formula, symmetry, system, method, remark, result
SrTe3, P-421m, at 1 GPa, PBEsol, -, cell volume per atom 30 Å^3/atom
In3GaV4O16, C2, -, MS2, -, electron band mass 2.19 mₑ
Co2Pt2PdNi, P4mm, -0.75% biaxial strain in the (001) plane, PBEsol, -, cell volume per atom 13 Å^3/atom
CrFe5Al4, P4/mmm, +0.75% uniaxial strain along [001], MACE-MPA-0 (machine-learned potential), -, strain energy E_s 0.262 meV atom⁻¹; uniaxial stress (tension positive) 0.934 GPa
Mo2IrCo, P4/mmm, -, r²SCAN, -, elastic modulus C13 214.7 GPa; elastic modulus C33 501.5 GPa; elastic modulus C44 193.1 GPa; Voigt-Reuss-Hill Poisson ratio ν_VRH 0.284; longitudinal wave speed c_L in a polycrystal 6.167 km s⁻¹; transverse elastic wave velocity in the polycrystal 3.389 km s⁻¹
Sr2GaNbO6, I4/m, -, PBEsol, without LO-TO splitting, highest optical phonon frequency at Γ 817 cm⁻¹
Si2C3, Imma, on the lattice of Ge2C3, rVV10, -, calculated bandgap energy 0.0 eV
CaRh3Ge2, P6/mmm, "-3% uniaxial strain along [0001], other dimensions held", HSE06, "doubtful: differences from other cells or methods may come from unequal k-meshes, smearings or other settings", density of states within about 0.2 eV of the Fermi energy 0.261 states/eV per atom
NaLiInGaS4, C2, -, r²SCAN, doubtful: it includes the strain energy of another functional's geometry, formation energy from the elements -1.1 eV atom⁻¹
ZnPb4S4Se, R3m, -, WC, doubtful: it includes the strain energy of another functional's geometry, formation energy from the elements -0.6 eV atom⁻¹
PtN2O2, R-3m, -, r2SCAN+D3(BJ), -, formation energy from the elements -0.3 eV atom⁻¹
CsTiI3, P63/mmc, -, r²SCAN, doubtful: it includes the strain energy of another functional's geometry, formation energy from the elements -1.4 eV atom⁻¹